Simulation summary

Q: What does WC give for Zn6O4SeS (P-3m1)?
A: The density of states within about 0.4 eV of the Fermi level is 0.098 states/eV per atom.

Q: What does PBE give for Ni2AuIn3 (Cccm) (2.5 GPa)?
A: The density of states within about 0.4 eV of the Fermi level is 0.470 states/eV per atom.

Task: estimate the WC result for Ru2PtAg (P3m1) ((0001)-plane biaxial strain: -1.5%).
Answer: density of states within about 0.4 eV of the Fermi level 0.689 states/eV per atom

Q: What does RPBE+D3 give for Ga4Al2N5Sb (Pm) (remark: doubtful)?
A: The density of states within about 0.4 eV of the Fermi level is 0.104 states/eV per atom.